Simulation summary

Q: What does rev-vdW-DF2 give for GeSb2Se4 (R3m)?
A: The stiffness matrix element C44 is 28.44 GPa and the Poisson's ratio νH in the Hill approximation is 0.239.

Task: estimate the MACE-MPA-0 (machine-learned potential) result for Fe2CoNi (P4/mmm).
Answer: stiffness matrix element C44 95.52 GPa

Q: What does Stillinger-Weber (force field) give for CdZn4S4Se (R3m)?
A: The stiffness matrix element C44 is 30.60 GPa, the Poisson's ratio νH in the Hill approximation is 0.316, the polycrystalline P-wave velocity is 5.285 km/s, the transverse elastic wave velocity in the polycrystal is 2.739 km/s and the θD from the mean sound velocity is 328.8 K.

Q: What does PBE give for MgZnO2 (P3m1)?
A: The stiffness matrix element C44 is 43.42 GPa, the Poisson's ratio νH in the Hill approximation is 0.336, the polycrystalline P-wave velocity is 6.615 km/s, the transverse elastic wave velocity in the polycrystal is 3.285 km/s and the θD from the mean sound velocity is 476.0 K.

Q: What does rev-vdW-DF2 give for NbWSe2Te2 (P-6m2)?
A: The stiffness matrix element C44 is 16.69 GPa and the Poisson's ratio νH in the Hill approximation is 0.223.

Task: estimate the MACE-MPA-0+D3(BJ) (machine-learned potential) result for Cd2Zn2Te3Se (R3m).
Answer: stiffness matrix element C44 12.00 GPa, maximum zone-centre phonon frequency ω_max of the modelled cell 189.9 1/cm, Poisson's ratio νH in the Hill approximation 0.353, polycrystalline P-wave velocity 3.397 km/s, transverse elastic wave velocity in the polycrystal 1.617 km/s and θD from the mean sound velocity 173.8 K

Q: What does PBE give for Si3Ge2Sn (P3m1)?
A: The stiffness matrix element C44 is 40.84 GPa.

Q: What does PET-OMat-S+D3(BJ) (machine-learned potential) give for In8Te2Se3S3 (P3m1)?
A: The stiffness matrix element C44 is 10.01 GPa and the Poisson's ratio νH in the Hill approximation is 0.278.

Q: What does PET-OMat-S (machine-learned potential) give for Zr5C2N3 (R-3m)?
A: The stiffness matrix element C44 is 155.6 GPa and the Poisson's ratio νH in the Hill approximation is 0.239.

Task: estimate the PET-OMat-S (machine-learned potential) result for RbKTl4Bi2 (R-3m).
Answer: stiffness matrix element C44 2.85 GPa and Poisson's ratio νH in the Hill approximation 0.430

Q: What does PET-OMat-S (machine-learned potential) give for Ti4CS (I-4m2)?
A: The stiffness matrix element C44 is 31.62 GPa, the Poisson's ratio νH in the Hill approximation is 0.334, the polycrystalline P-wave velocity is 6.589 km/s, the transverse elastic wave velocity in the polycrystal is 3.290 km/s and the θD from the mean sound velocity is 441.9 K.

Q: What does r²SCAN give for NaLiTaNbO6 (R3)?
A: The stiffness matrix element C44 is 59.20 GPa, the maximum zone-centre phonon frequency ω_max of the modelled cell is 920.1 1/cm, the Poisson's ratio νH in the Hill approximation is 0.260, the polycrystalline P-wave velocity is 6.000 km/s, the transverse elastic wave velocity in the polycrystal is 3.417 km/s and the θD from the mean sound velocity is 503.4 K.